First-principles data

Ca1 F4 Pb1 (P21/m), (010) surface plane, 5.6 Å thin film by PBEsol+D3 (remark: doubtful: it includes the strain energy of another functional's geometry) => surface energy 0.75 J/m²
EuSrAsI (R3m), (11-20) surface, 4.5 Å film by PET-OMat-S (machine-learned potential) => surface energy 0.48 J/m²
Ag4 Sb2 Sr1 (R-3m), (10-10) surface plane, 5.4 Å thin film by DFT-r2SCAN => surface energy 0.77 J/m²
β-Sn3N4 (P63/m), (0001) surface, 5.2 Å film by PET-OMAD-S (machine-learned potential) => surface energy 1.70 J/m²
full-Heusler ZrCo2Sn, (110) surface plane, 6.6 Å thin film by r²SCAN+rVV10 (remark: doubtful: it includes the strain energy of another functional's geometry) => surface energy 2.22 J/m²
antifluorite Mg2Sn (Fm-3m), (110) surface, 7.1 Å film by DFT-PBEsol => surface energy 0.72 J/m²
Ca2AgGa (Amm2), (010) surface, 8.2 Å film by DFT-PBEsol => surface energy 0.77 J/m²
Al2 As1 In1 P2 (Imm2), (100) surface plane, 6.0 Å thin film by PET-OMat-S (machine-learned potential) => surface energy 0.73 J/m²
Cu2 Nb1 Ti1 (P2/m), (100) surface plane, 9.6 Å thin film by PW91 (remark: doubtful: it includes the strain energy of another functional's geometry) => surface energy 2.08 J/m²
M'-type yttrium tantalate, (010) surface plane, 10.8 Å thin film by DFT-PBEsol => surface energy 0.74 J/m²
Pb2 S1 Se1 (R-3m), (11-20) surface plane, 4.3 Å thin film by PET-MAD-S 1.6 (machine-learned potential) => surface energy 0.22 J/m²
Mg1 Ni1 O2 (R-3m), (11-20) surface plane, 6.0 Å thin film by DFT-PBE (remark: doubtful: it includes the strain energy of another functional's geometry) => surface energy 2.01 J/m²
Mo3 Sn1 (P63/mmc), (0001) surface plane, 9.3 Å thin film by WC (remark: doubtful: it includes the strain energy of another functional's geometry) => surface energy 1.60 J/m²
nickel monosilicide (NiSi) (Pmmn), (010) surface plane, 6.5 Å thin film by DFT-r2SCAN => surface energy 1.77 J/m²
double perovskite MgLa2TiO6, (010) surface plane, 8.4 Å thin film by MACE-MPA-0 (machine-learned potential) => surface energy 1.01 J/m²
Ge1 Hf1 Si3 Ti1 (C2), (100) surface plane, 8.6 Å thin film by DFT-PBEsol => surface energy 1.82 J/m²